Calculated properties

B on Si's site next to S on Si's site in diamond cubic Si in Fd-3m (charge 0, spin 1/2, about C3v symmetry, nucleus: S with 3 Si at 2.32 to 2.33 Å, part of the defect, 3.06 Å from the atom with the most spin) was studied in hybrid DFT (HSE06) (remark: probably depends on the cell's size), where its ³³S nuclear quadrupole coupling constant equals 20.4 MHz, its η equals 0.00, its spin density integrated over the atom's Voronoi cell equals 0.025 electrons, its atomic s spin population ρs (PAW sphere) equals 0.025 electrons and its l = 1 component of the spin population in the atom's PAW sphere equals -0.009 electrons.